transition-state theory on HSE06-D3(BJ)//r2SCAN+rVV10 gives the etch step (*Si)2(*SiCl)SiCl + H2O(g) + H2O(g) → (*Si)2(*SiCl)Si(OH) + HCl(g) + H2O(g) (H2O replacing Cl, with a second H2O as the proton's relay) on Si(100)-2×1 with the dangling bond of every dimer atom saturated by one Cl (periodic slab with a lateral area of 1.18 nm²) (remark: r2SCAN+rVV10 missed its lab check on barriers; the products lie above the transition state) a base-10 logarithm of the first-order rate constant in s⁻¹ for reaction of the adsorbed reactant at 25 °C of 8.7, a base-10 logarithm of the first-order rate constant in s⁻¹ for reaction of the adsorbed reactant at 250 °C of 10.2 and a base-10 logarithm of the first-order rate constant in s⁻¹ for reaction of the adsorbed reactant at 600 °C of 11.1.
transition-state theory on ωB97M-V//r2SCAN+rVV10 gives the reaction O-H* + SiCl4 → O-SiCl3* + HCl (first ligand exchange) on (0001)-oriented α-Al2O3 with a hydroxylated surface, 15.3 bridge-bonded OH per nm² (1.37 nm² slab cell) (remark: r2SCAN+rVV10 missed its lab check on barriers) a log₁₀ of the first-order rate constant for reaction from the adsorbed state, in s⁻¹, at 300 °C of 5.1 and a log₁₀ of the first-order rate constant for reaction from the adsorbed state, in s⁻¹, at 400 °C of 6.1.
transition-state theory on r2SCAN+rVV10 gives the reaction H* + H* → H2(g) (recombinative desorption) at neighbouring atoms of two dimers in one row (Si-H and Si-H) on otherwise clean Si(001)-2×1 with one Sb atom in the nearest top site of the same kind that isn't bonded to the site (2.36 nm² slab cell) (remark: this method missed its lab check on barriers; a bare dimer is flat rather than buckled in some state) a log10 k (k in s⁻¹) at 400 °C of -2.7, a log10 k (k in s⁻¹) at 600 °C of 1.2, a log10 k (k in s⁻¹) at 800 °C of 3.6 and a log10 k (k in s⁻¹) at 1000 °C of 5.3.
transition-state theory on RPBE//r2SCAN+rVV10 predicts that the reaction AsH3(g) → AsH2* + H* (dissociative adsorption) at the two atoms of one dimer (bare Si and bare Si) on clean Si(001)-(2×1) with a single substitutional C in the top layer, at the nearest equivalent site not directly bonded to the reaction site (2.36 nm² slab cell) (remark: r2SCAN+rVV10 missed its lab check on barriers) has a log₁₀ of the first-order rate constant for reaction from the adsorbed state, in s⁻¹, at 800 °C of 10.5 and a log₁₀ of the first-order rate constant for reaction from the adsorbed state, in s⁻¹, at 1000 °C of 10.9.
transition-state theory on RPBE//r2SCAN+rVV10 predicts that the reaction As (second layer) + Si (top layer) → As (top layer) + Si (second layer) (direct exchange between the top two layers; the two bonded atoms swap places directly, with no adatom or vacancy to help) on clean Si(001)-2×1 at an in-plane strain of +1.5% (2.44 nm² slab cell) (remark: not checked against measurements; a bare dimer is flat rather than buckled in some state; its electronic state is in doubt; on this stretched face a flat dimer may be lower) has a log10 k (k in s⁻¹) at 400 °C of 3.9, a log10 k (k in s⁻¹) at 600 °C of 5.9, a log10 k (k in s⁻¹) at 800 °C of 7.2 and a log10 k (k in s⁻¹) at 1000 °C of 8.0.
transition-state theory on HSE06-D3(BJ)//r2SCAN+rVV10 predicts that the reaction H* + H* → H2(g) (recombinative desorption) at two bonded surface atoms (Ge-H and Sn-H) on Ge(110) surface covered with adsorbed hydrogen (1.36 nm² slab cell) (remark: r2SCAN+rVV10 missed its lab check on barriers; a higher saddle may lie on the way; the surface rearranged as it relaxed) has a log10 k (k in s⁻¹) at 300 °C of -3.3, a log10 k (k in s⁻¹) at 400 °C of -0.7 and a log10 k (k in s⁻¹) at 500 °C of 1.1.
transition-state theory on rev-vdW-DF2//r2SCAN+rVV10 predicts that the reaction H* + H* → H2(g) (recombinative desorption) at the two atoms of one dimer (Ge-H and Ge-H) on Ge monolayer on Si(001)-(2×1), bare except at the reaction site (2.36 nm² slab cell) (remark: r2SCAN+rVV10 missed its lab check on barriers; a higher saddle may lie on the way; other bonds change too; the surface rearranged as it relaxed) has a log10 k (k in s⁻¹) at 400 °C of 0.8, a log10 k (k in s⁻¹) at 600 °C of 3.8, a log10 k (k in s⁻¹) at 800 °C of 5.7 and a log10 k (k in s⁻¹) at 1000 °C of 6.9.
transition-state theory on rev-vdW-DF2//r2SCAN+rVV10 gives the ligand transfer F* + AlCl(CH3)2 → Cl* + AlF(CH3)2, which hands Cl to a top La atom (originally bonded to 9 F) on LaF3(0001) (1.33 nm² cell) (remark: r2SCAN+rVV10 missed its lab check on barriers; a higher saddle may lie on the way; a lower path may exist; the products lie above the transition state; the saddle may be that of another motion) a log10 of the first-order rate constant in s⁻¹ for reaction of the adsorbed reactant at 150 °C of 7.5, a log10 of the first-order rate constant in s⁻¹ for reaction of the adsorbed reactant at 250 °C of 8.6 and a log10 of the first-order rate constant in s⁻¹ for reaction of the adsorbed reactant at 350 °C of 9.3.
transition-state theory on HSE06-D3(BJ)//r2SCAN+rVV10 gives the reaction O-WCl4* + AlHMe2 → O-WHCl3* + AlMe2Cl (ligand swap with a co-reactant; following O-H* + WCl5 → O-WCl4* + HCl; the grafted W is bonded to one O and one OH of the surface) on α-cristobalite SiO2(101) with 4.9 single silanols per nm² (1.63 nm² cell) (remark: not checked against measurements; the products lie above the transition state) a log₁₀ of the first-order rate constant for reaction from the adsorbed state, in s⁻¹, at 100 °C of 10.5, a log₁₀ of the first-order rate constant for reaction from the adsorbed state, in s⁻¹, at 200 °C of 10.9, a log₁₀ of the first-order rate constant for reaction from the adsorbed state, in s⁻¹, at 300 °C of 11.1 and a log₁₀ of the first-order rate constant for reaction from the adsorbed state, in s⁻¹, at 400 °C of 11.3.
transition-state theory on RPBE//r2SCAN+rVV10 gives the reaction N-H* + N-SiH3* → (N)2SiH2* + H2 (later ligand exchange; following N-H* + SiH3(NiPr2) → N-SiH3* + HNiPr2; the grafted Si is bonded to one NH of the surface) on β-Si3N4(0001), surface coverage 6.0 NH2 nm⁻² and 6.0 NH nm⁻² (1.50 nm² slab cell) (remark: r2SCAN+rVV10 missed its lab check on barriers) a log10 k (k in s⁻¹) at 100 °C of -21.0, a log10 k (k in s⁻¹) at 200 °C of -14.2, a log10 k (k in s⁻¹) at 300 °C of -9.7 and a log10 k (k in s⁻¹) at 400 °C of -6.6.
transition-state theory on r2SCAN+rVV10 predicts that the reaction NH2* → NH* + H* (ligand's decomposition on a metal; following NH3 → NH2* + H) on clean (0001) surface of Ru (1.01 nm² slab cell) has a log10 k (k in s⁻¹) at 100 °C of 5.6, a log10 k (k in s⁻¹) at 200 °C of 7.2, a log10 k (k in s⁻¹) at 300 °C of 8.2 and a log10 k (k in s⁻¹) at 400 °C of 8.9.
transition-state theory on rev-vdW-DF2//r2SCAN+rVV10 predicts that the reaction TaCl5 → TaCl4* + Cl* (dissociative adsorption) on clean (111) surface of Ir (1.02 nm² slab cell) (remark: r2SCAN+rVV10 missed its lab check on barriers) has a log₁₀ of the first-order rate constant for reaction from the adsorbed state, in s⁻¹, at 100 °C of 9.6, a log₁₀ of the first-order rate constant for reaction from the adsorbed state, in s⁻¹, at 200 °C of 10.3, a log₁₀ of the first-order rate constant for reaction from the adsorbed state, in s⁻¹, at 300 °C of 10.8 and a log₁₀ of the first-order rate constant for reaction from the adsorbed state, in s⁻¹, at 400 °C of 11.1.
transition-state theory on ωB97M-V//r2SCAN+rVV10 predicts that the reaction H* + H* → H2(g) (recombinative desorption; both atoms leave one Ge atom) with both atoms from the first of two neighbouring top atoms that aren't dimerised (GeH-H and GeH-H) on H-covered Ge(001)-2×1, strained by +1.5% in its plane (2.64 nm² cell) (remark: r2SCAN+rVV10 missed its lab check on barriers) has a log10 k (k in s⁻¹) at 300 °C of -1.8, a log10 k (k in s⁻¹) at 400 °C of 0.5 and a log10 k (k in s⁻¹) at 500 °C of 2.2.
transition-state theory on ωB97M-V//r2SCAN+rVV10 predicts that the reaction CH3* + H* → CH4(g) (recombinative desorption) at the two atoms of one dimer (Ga-CH3 and P-H) on otherwise clean mixed-dimer GaP(001)-(2×4) surface (2.36 nm² slab cell) (remark: r2SCAN+rVV10 missed its lab check on barriers; a higher saddle may lie on the way; the surface rearranged as it relaxed) has a log10 k (k in s⁻¹) at 400 °C of -0.5, a log10 k (k in s⁻¹) at 550 °C of 1.9 and a log10 k (k in s⁻¹) at 700 °C of 3.7.
transition-state theory on rev-vdW-DF2//r2SCAN+rVV10 gives the reaction In (second layer) + Si (top layer) → In (top layer) + Si (second layer) (direct exchange between the top two layers; the two bonded atoms swap places directly, with no adatom or vacancy to help) on clean Si(001)-2×1 at an in-plane strain of +1.5% (2.44 nm² slab cell) (remark: not checked against measurements) a log10 k (k in s⁻¹) at 400 °C of 6.3, a log10 k (k in s⁻¹) at 600 °C of 7.9, a log10 k (k in s⁻¹) at 800 °C of 8.9 and a log10 k (k in s⁻¹) at 1000 °C of 9.6.
transition-state theory on r2SCAN+rVV10 predicts that the reaction O-H* + SiH3(NiPr2) → O-SiH3* + HNiPr2 (first ligand exchange) on amorphous InGaZnO4 with 6.9×10¹⁴ OH/cm² (1.16 nm² slab cell) (remark: this method missed its lab check on barriers; a higher saddle may lie on the way; one patch of a glass that a learned potential made) has a log₁₀ of the first-order rate constant for reaction from the adsorbed state, in s⁻¹, at 100 °C of 4.8, a log₁₀ of the first-order rate constant for reaction from the adsorbed state, in s⁻¹, at 200 °C of 6.4, a log₁₀ of the first-order rate constant for reaction from the adsorbed state, in s⁻¹, at 300 °C of 7.4 and a log₁₀ of the first-order rate constant for reaction from the adsorbed state, in s⁻¹, at 400 °C of 8.1.
transition-state theory on HSE06-D3(BJ)//r2SCAN+rVV10 predicts that the reaction N-H* + AlEt3 → N-AlEt2* + C2H6 (first ligand exchange) on AlN(10-10), with one NH2 on each top Al and one H on each top N (0.93 nm² cell) (remark: r2SCAN+rVV10 missed its lab check on barriers) has a log₁₀ of the first-order rate constant for reaction from the adsorbed state, in s⁻¹, at 100 °C of -1.9, a log₁₀ of the first-order rate constant for reaction from the adsorbed state, in s⁻¹, at 200 °C of 1.0, a log₁₀ of the first-order rate constant for reaction from the adsorbed state, in s⁻¹, at 300 °C of 2.9 and a log₁₀ of the first-order rate constant for reaction from the adsorbed state, in s⁻¹, at 400 °C of 4.3.
transition-state theory on HSE06-D3(BJ)//r2SCAN+rVV10 gives the reaction Si2H6(g) → Si2H5* + H* (dissociative adsorption) at the two atoms of one dimer (bare Si and bare Si) on clean Si(001)-2×1 having a lone phosphorus atom in the subsurface position just under the site (2.36 nm² slab cell) (remark: r2SCAN+rVV10 missed its lab check on barriers; its electronic state is in doubt) a log₁₀ of the first-order rate constant for reaction from the adsorbed state, in s⁻¹, at 800 °C of 10.7 and a log₁₀ of the first-order rate constant for reaction from the adsorbed state, in s⁻¹, at 1000 °C of 11.0.
transition-state theory on RPBE//r2SCAN+rVV10 gives the ligand transfer O* + COF2 → O-COF* + F*, which hands F to a top Hf atom (originally bonded to 5 O) on clean amorphous HfO2 surface (lateral cell area of 1.19 nm²) (remark: not checked against measurements; one patch of a glass that a learned potential made) a log10 of the first-order rate constant in s⁻¹ for reaction of the adsorbed reactant at 150 °C of 10.7, a log10 of the first-order rate constant in s⁻¹ for reaction of the adsorbed reactant at 250 °C of 11.0 and a log10 of the first-order rate constant in s⁻¹ for reaction of the adsorbed reactant at 350 °C of 11.2.
transition-state theory on rev-vdW-DF2//r2SCAN+rVV10 gives the reaction NMe2* + H* → HNMe2 (ligand's removal by adsorbed hydrogen; following HNMe2 → NMe2* + H*) on clean (111) surface of Rh (0.99 nm² slab cell) (remark: not checked against measurements; a higher saddle may lie on the way; its electronic state is in doubt; r2SCAN+rVV10's magnetism here may be an artefact; the products lie above the transition state) a log10 k (k in s⁻¹) at 100 °C of 0.0, a log10 k (k in s⁻¹) at 200 °C of 3.0, a log10 k (k in s⁻¹) at 300 °C of 5.0 and a log10 k (k in s⁻¹) at 400 °C of 6.4.
transition-state theory on rev-vdW-DF2//r2SCAN+rVV10 gives the reaction O-H* + ZrCl4 → O-ZrCl3* + HCl (first ligand exchange) on hydroxylated β-Ga2O3(010) surface (5.8 terminal OH nm⁻², 5.8 bridging OH nm⁻²) (1.37 nm² slab cell) (remark: r2SCAN+rVV10 missed its lab check on barriers; other bonds change too; the products lie above the transition state) a log₁₀ of the first-order rate constant for reaction from the adsorbed state, in s⁻¹, at 100 °C of 2.4, a log₁₀ of the first-order rate constant for reaction from the adsorbed state, in s⁻¹, at 200 °C of 4.5, a log₁₀ of the first-order rate constant for reaction from the adsorbed state, in s⁻¹, at 300 °C of 5.9 and a log₁₀ of the first-order rate constant for reaction from the adsorbed state, in s⁻¹, at 400 °C of 6.8.
transition-state theory on rev-vdW-DF2//r2SCAN+rVV10 predicts that the reaction Cl* + H* → HCl(g) (recombinative desorption) at neighbouring atoms of two dimers in one row (Ge-Cl and Ge-H) on otherwise clean Ge(001)-2×1 with one C atom as the first atom's dimer partner (2.56 nm² slab cell) (remark: r2SCAN+rVV10 missed its lab check on barriers; its electronic state is in doubt) has a log10 k (k in s⁻¹) at 300 °C of 1.5, a log10 k (k in s⁻¹) at 400 °C of 3.2 and a log10 k (k in s⁻¹) at 500 °C of 4.5.
transition-state theory on RPBE//r2SCAN+rVV10 gives the reaction NH2* + H* → NH3(g) (recombinative desorption) at two neighbouring top atoms (Ga-NH2 and Ga-H) on otherwise H-covered GaN(0001), with one In atom in the nearest like top site that isn't bonded to the site (H on three top atoms in four, 1.05 nm² cell) (remark: r2SCAN+rVV10 missed its lab check on barriers; the products lie above the transition state) a log10 k (k in s⁻¹) at 700 °C of 6.4, a log10 k (k in s⁻¹) at 900 °C of 7.4 and a log10 k (k in s⁻¹) at 1100 °C of 8.2.
transition-state theory on r2SCAN+rVV10 predicts that the reaction H* + H* → H2(g) (recombinative desorption) at neighbouring atoms of two dimers in one row (Si-H and Si-H) on otherwise bare Si0.25Ge0.75(001)-2×1 surface, biaxially strained by −3.0% to match the in-plane lattice of Si (2.36 nm² slab cell) (remark: this method missed its lab check on barriers; a state with two lone dangling bonds may have a lower, spin-polarized form; one random arrangement of the alloy) has a log10 k (k in s⁻¹) at 300 °C of -3.5, a log10 k (k in s⁻¹) at 400 °C of -1.0 and a log10 k (k in s⁻¹) at 500 °C of 0.9.